DFT results

OH-terminated amorphous SiO2 (4.1 OH nm⁻²), bis(cyclopentadienyl)dihydridomolybdenum adsorbed, 1.45 nm² cell by transition-state theory on ωB97M-V//r2SCAN+rVV10 (remark: not checked against measurements; one patch of a glass that a learned potential made; the slab has a lower form) → activation energy of non-dissociative desorption at 250 °C (Arrhenius) 1.19 eV, log10 of the molecular desorption rate constant in s⁻¹ at 150 °C 3.2, log10 of the molecular desorption rate constant in s⁻¹ at 250 °C 5.9, log10 of the molecular desorption rate constant in s⁻¹ at 350 °C 7.7, log10 of the molecular desorption rate constant in s⁻¹ at 450 °C 9.0